Calculated properties

## HfZrO4 (Pc), Al on Hf's site next to interstitial H, polar orthorhombic phase, Hf and Zr in alternate (001) planes, charge -1, spin 1/2, about C1 symmetry, nucleus: Zr with 7 O at 2.04 to 2.31 Å, 3.55 Å from the atom with the most spin
PBEsol on HSE06 geometries results
remark: hardly checked against measurements for such a metal; this charge is never the stable one; much of the isotropic part may be the PAW potential's error; the isotropic part is numerically unsure by about 3 MHz; the orbital term is left out, and may be large; the isotropic part lacks core polarization
isotropic ⁹¹Zr hyperfine coupling a: -5.36 MHz

## monoclinic ZrO₂ (No. 14), Al-for-Zr substitution neighboring a H interstitial defect, charge -1, spin 1/2, about C1 symmetry, nucleus: Zr with 7 O at 2.05 to 2.30 Å, 5.79 Å from the atom with the most spin
DD-PBE0 on HSE06 geometries results
remark: hardly checked against measurements for such a metal; this charge is never the stable one; much of the isotropic part may be the PAW potential's error; the isotropic part is numerically unsure by about 3 MHz; the orbital term is left out, and may be large; the isotropic part lacks core polarization
isotropic ⁹¹Zr hyperfine coupling a: -6.58 MHz